Computed values

CoPdSi2 in P2_1/m, 1/1 SL
functional: r²SCAN
cell volume per atom: 13 Å3/atom